First-principles data

Ba₃Ta₆Si₄O₂₆ (P-62m), temperature: 600 K / r²SCAN / lattice thermal conductivity along [001]: 2.7 W/mK
2H-WS2 (P63/mmc), Sb on W's site, in the growth that favours it most / r²SCAN+rVV10 with HSE06 band edges (remark: further charges may be stable) / defect formation enthalpy with the Fermi energy at midgap: 3.45 eV
Sc₂AuGe₂ (P4/mbm), 197Au nuclear gamma resonance (NGR) spectrum / r²SCAN / gold quadrupole splitting Δ: -0.38 mm/s / V_zz(Au): -3.57 ×10²¹ V/m² / quadrupole asymmetry parameter for gold: 0.00
amorphous BaO in contact with GaP / r²SCAN (remark: a learned potential made the glass; this method failed its lab check) / density of the insulating layer: 5.281 g/cm³ / electronic dielectric constant of the gate insulator: 3.736
Os(0001)/γ-LiAlO2-type LiAlO₂(100) stack / r²SCAN+rVV10 (remark: this method failed a lab check: a work of adhesion's change between two substrates) / reversible work per unit area to separate the interface into two free surfaces: 0.96 J/m^2 / effective work of adhesion min(W_sep, 2γ_metal): 0.96 J/m^2 / wetting angle: 137 deg
Sr5Bi2OS (P4/mmm) / r²SCAN+SOC (remark: The undoped crystal's own electrons and holes change the coefficient by 10 μV/K or more up to 10¹⁸ per cm³ at 900 K, and the second set's often at heavier doping and lower temperature too. Those values hang on the gap, and on giving electrons and holes the same relaxation time. r2SCAN usually makes a gap too narrow. HSE06 gives these bands a gap of 0.90 eV) / intrinsic Seebeck coefficient along the a axis at room temperature: 294 μV/K / undoped c-axis Seebeck coefficient at room temperature: -463 μV/K
Bi2WO4(TeO3)2 (C2/c), Te on W's site, in the growth that favours it most / r²SCAN+rVV10 with HSE06 band edges / defect formation enthalpy with the Fermi energy at midgap: 0.58 eV
ZrFeRuSn (F-43m) / r²SCAN / density of states at the Fermi energy including spin-orbit interaction: 0.49 per eV per atom
LaRhIrGe₂ (P4/nmm) / r²SCAN / V_zz(Rh): 1.97 ×10²¹ V/m²
Ca2Cu2Ag (C2/c), neutral Ca vacancy, Ca-rich / r²SCAN (remark: ends as Cu on Ca's site beside a vacancy of Cu) / total magnetic moment change ΔM: 0.0 μ_B
HgAu₂Cl₈ (C2/c) / r²SCAN+rVV10 / abs(C_Q) for Au: 42.5 MHz / highest Au NQR frequency: 24.0 MHz
La₂SnO₂S₃ (Pnma), hole carriers / HSE06+SOC / maximum PF/τ at room temperature with a Seebeck coefficient of at least 100 μV/K in magnitude: 3.9 ×10¹⁰ W/(m K² s)
La₂AuSn (Amm2), 197Au nuclear gamma resonance (NGR) spectrum / r²SCAN / gold quadrupole splitting Δ: 1.54 mm/s / V_zz(Au): 14.0 ×10²¹ V/m² / quadrupole asymmetry parameter for gold: 0.48
Sr₃PdPt₆B₂ (R-3m) / r²SCAN / V_zz(Pt): -20.3 ×10²¹ V/m² / quadrupole asymmetry parameter for platinum: 0.61
Zr₄AuC₂Sb (P-6m2) / r²SCAN / 44 component of the elastic stiffness tensor in Voigt notation: 41.9 GPa
RbYTe₂ (P6₃/mmc) / HSE06+SOC / intrinsic Seebeck coefficient along the a axis at 900 K: 58 μV/K
KOsOCl₄ (C2/m) / r²SCAN+rVV10 shifted to the HSE06 gap / real part of the complex refractive index at 589 nm: 3.40
GdAuAs₂ (Pnma), 197Au nuclear gamma resonance (NGR) spectrum / r²SCAN / gold quadrupole splitting Δ: 1.30 mm/s / V_zz(Au): 12.2 ×10²¹ V/m² / quadrupole asymmetry parameter for gold: 0.17
RbGdMgSe₃ (Cmcm) / r²SCAN+rVV10 / Neel temperature: 3.6 K
La₂Ti₂O₅Se₂ (C2/m) / r²SCAN / average on-site force constant of La: 186 N/m / average on-site force constant of Ti: 317 N/m / average on-site force constant of O: 164 N/m / average on-site force constant of Se: 113 N/m
Ge–O glass (33.3 at.% Ge and 66.7 at.% O), Cᵢ, site-averaged, E_F at VBM, referenced to graphite / r²SCAN (remark: the same calculation in HSE06 failed its lab check; a learned potential made the glass) / defect formation enthalpy in charge state 0: 2.28 eV / defect formation enthalpy in charge state -1: 6.33 eV
P-4m2 CdZnTe2(100) [zincblende (110)] on Pnma LaYO3(001) / r²SCAN+rVV10 with HSE06 band edges / band offset VBM(CdZnTe₂) − VBM(LaYO₃): 1.95 eV / band offset CBM(CdZnTe₂) − CBM(LaYO₃): -2.81 eV
PbCo(PO₄)₂ (C2/m) / r²SCAN+U / number of 6s electrons per lead atom in filled states: 0.9 / occupied Pb 6s band centre relative to the VBM: -8.64 eV / number of 6p electrons per lead atom in filled states: 0.9 / occupied Pb 6p band centre relative to the VBM: -5.81 eV / number of 3d electrons per cobalt atom in filled states: 7.1 / occupied Co 3d band centre relative to the VBM: -2.27 eV
Ba₃Zr₂O₇ (I4/mmm), Cl_O, at (0, 0, 0.31), Wyckoff 4e, for the growth condition that minimizes the defect's E_f / r²SCAN with HSE06 band edges (remark: further charges may be stable) / defect formation energy of the 0 charge state for E_F at the valence band edge: 2.00 eV
ZrMo₂O₈ (C2/m), Al_Zr / r²SCAN+rVV10 with HSE06 band edges (remark: further charges may be stable) / (3+/−) charge transition level above the VBM: 1.04 eV / (3+/−) charge transition level below the CBM: 3.25 eV
Ba₂Mn₂As₂O (C2/m) / r²SCAN+SOC / m_L(Mn) with the spin axis along [1 0 0.81]: 0.015 μ_B / Mn orbital moment for magnetization along the b axis: 0.009 μ_B
AuAsO₄ (C2/c), W_As, assuming phase equilibrium with the bulk decomposition products / r²SCAN with HSE06 band edges / defect formation enthalpy with the Fermi energy at midgap: 1.63 eV
Hf2MnFe (P4/mmm) / r²SCAN+SOC / local orbital moment on Hf for spin quantisation along the c axis: -0.061 μ_B / Hf orbital magnetic moment (spin quantization axis along a): -0.064 μ_B
La4RuPt (C2/c) / r²SCAN / V_zz(Pt): -12.9 ×10²¹ V/m² / quadrupole asymmetry parameter for platinum: 0.59
Sr₃BN₃ (P4/mmm), O_N, 1c site (0.5, 0.5, 0), most favorable growth conditions for this defect / r²SCAN with HSE06 band edges (remark: further charges may be stable) / defect formation enthalpy with the Fermi energy at midgap: -0.30 eV
Li₂TaNbIr₂Al₂ (P-4m2), 193Ir nuclear gamma resonance (NGR) spectrum / r²SCAN / iridium quadrupole splitting Δ: 0.14 mm/s / V_zz(Ir): 0.78 ×10²¹ V/m² / quadrupole asymmetry parameter for iridium: 1
TmPaS₄ (P2/m) / r²SCAN+rVV10 (remark: 4f levels left out) / spin-orbit-corrected formation energy per atom: -2.005 eV per atom